DFT results

ZnBeS2(010) [Pna2_1] by r²SCAN → ionization energy 6.6 eV